Simulation summary

With DFT (PBEsol), we obtain for diffusion of the interstitial N along the coincidence interface of RuAl(110) with Ti-terminated TiN(111) (domain-matched at 13:21 surface unit cells, 11.3° twist, TiN carrying strains of 1.7% and -1.2%) (remark: the same calculation in r2SCAN missed its lab check; an idealized interface) a segregation energy of the defect from the RuAl lattice interior (negative = trapped at the boundary) of -2.33 eV.